DFT results

crystal  symmetry  method  remark  result  lab value
CrVF5  C2/c  DFT-PBE  -  largest atomic magnetic moment 2.92 μ_B; net magnetization 0.70 T; magnitude of the spin polarization at the Fermi level 100 %; energy of the lowest non-ferromagnetic order relative to the ferromagnetic state 9 meV per magnetic atom  saturation moment per atom = 0.123 μB
tetragonal KBa₂GdTe₄  I-4m2, no. 119  r2SCAN+rVV10  -  largest atomic magnetic moment 7.03 μ_B; net magnetization 0.00 T; energy of the lowest non-ferromagnetic order relative to the ferromagnetic state -4.4 meV per magnetic atom  -
L21 Ni₂MnSb  -  DFT-PBE  -  largest atomic magnetic moment 3.55 μ_B; net magnetization 0.83 T; magnitude of the spin polarization at the Fermi level 12 %; energy of the lowest non-ferromagnetic order relative to the ferromagnetic state 44 meV per magnetic atom  saturation moment per atom = 0.88 μB (L2_1)
triclinic CuFeCl₆  P-1, no. 2  r2SCAN+U+rVV10  the magnetic order is undecided  largest atomic magnetic moment 3.91 μ_B; net magnetization 0.20 T; magnitude of the spin polarization at the Fermi level 100 %; energy of the lowest non-ferromagnetic order relative to the ferromagnetic state -17 meV per magnetic atom  -
rhombohedral Mn₄Fe₄Co₇Si₅  R3m, no. 160  DFT (r2SCAN)  -  largest atomic magnetic moment 3.15 μ_B; net magnetization 1.28 T; magnitude of the spin polarization at the Fermi level 19 %; energy of the lowest non-ferromagnetic order relative to the ferromagnetic state -46 meV per magnetic atom  -
rhombohedral KMnVO₄  R3c, no. 161  r2SCAN+U  -  largest atomic magnetic moment 3.96 μ_B; net magnetization 0.00 T; energy of the lowest non-ferromagnetic order relative to the ferromagnetic state -5.6 meV per magnetic atom  -
monoclinic LiCrVO₃  C2/m, no. 12  r2SCAN+U  -  largest atomic magnetic moment 2.40 μ_B; net magnetization 0.00 T; energy of the lowest non-ferromagnetic order relative to the ferromagnetic state -170.9 meV per magnetic atom  -
B2 LaHg  -  DFT (r2SCAN)  -  largest atomic magnetic moment 0.19 μ_B; net magnetization 0.08 T; magnitude of the spin polarization at the Fermi level 41 %; energy of the lowest non-ferromagnetic order relative to the ferromagnetic state 18 meV per magnetic atom  -
CsFe2F7  P4/mbm  r2SCAN+U  -  largest atomic magnetic moment 4.03 μ_B; net magnetization 0.00 T; energy of the lowest non-ferromagnetic order relative to the ferromagnetic state -123 meV per magnetic atom  -
orthorhombic GdIrBi  Pnma, no. 62  DFT (r2SCAN)  the magnetic order is undecided  largest atomic magnetic moment 7.06 μ_B; net magnetization 0.00 T; magnitude of the spin polarization at the Fermi level 0.0 %; energy of the lowest non-ferromagnetic order relative to the ferromagnetic state -2 meV per magnetic atom  -
monoclinic FeC₇Br₂  P2/m, no. 10  r2SCAN+rVV10  the magnetic order is undecided  largest atomic magnetic moment 3.48 μ_B; net magnetization 0.25 T; magnitude of the spin polarization at the Fermi level 79 %; energy of the lowest non-ferromagnetic order relative to the ferromagnetic state 0.0 meV per magnetic atom  -
rhombohedral Co₂Cr₃RhS₈  R-3m, no. 166  DFT (r2SCAN)  -  largest atomic magnetic moment 2.65 μ_B; net magnetization 0.14 T; energy of the lowest non-ferromagnetic order relative to the ferromagnetic state -72 meV per magnetic atom  -
hexagonal Be₂CrF₇  P6₃/mmc, no. 194  r2SCAN+U  -  largest atomic magnetic moment 2.40 μ_B; net magnetization 0.00 T; energy of the lowest non-ferromagnetic order relative to the ferromagnetic state -1 meV per magnetic atom  -
tetragonal CsCoP  P4/nmm, no. 129  DFT (r2SCAN)  the magnetic order is undecided  largest atomic magnetic moment 0.44 μ_B; net magnetization 0.05 T; magnitude of the spin polarization at the Fermi level 29 %; energy of the lowest non-ferromagnetic order relative to the ferromagnetic state 0.0 meV per magnetic atom  -
monoclinic Nd₃Fe₄O₁₂  Pm, no. 6  r2SCAN+U  4f moments left out  largest atomic magnetic moment 3.66 μ_B; net magnetization 0.00 T; magnitude of the spin polarization at the Fermi level 0.0 %; energy of the lowest non-ferromagnetic order relative to the ferromagnetic state -22 meV per magnetic atom  -
tetragonal GdFeNi₄Si₃  P4/mmm, no. 123  DFT (r2SCAN)  -  largest atomic magnetic moment 7.11 μ_B; net magnetization 1.09 T; magnitude of the spin polarization at the Fermi level 5 %; energy of the lowest non-ferromagnetic order relative to the ferromagnetic state 26 meV per magnetic atom  -